Task: estimate the PBEsol result for Zr3W2 [I4/mmm] (on the lattice of Ta3W2).
Answer: incompressibility 220 GPa

Task: estimate the PET-OMat-S (machine-learned potential) result for KMnBiCl6 [P312].
Answer: elastic stiffness constant C$_{44}$ 5.43 GPa, Poisson's ratio ν$_H$ in the Hill approximation 0.317, longitudinal acoustic velocity (polycrystalline average) 2.737 km s⁻¹, polycrystalline shear wave velocity 1.418 km s⁻¹ and θ$_D$ from the mean sound velocity 149.2 K

Task: estimate the r2SCAN result for In$_3$Al$_2$P$_5$ [C2/m] ((001) plane strained biaxially by -2.4%).
Answer: average volume per atom 18.3 Å³ per atom

Task: estimate the PBEsol+SOC result for Co$_3$SiGe$_2$ [P$\bar{3}$m1].
Answer: D(E) averaged from about 0.2 eV below to about 0.2 eV above E$_F$ 0.870 states/eV per atom, largest single-site spin moment (m$_{max}$) 0.625 Bohr magnetons and highest atom-resolved orbital moment m$_L$ in absolute value 0.024 Bohr magnetons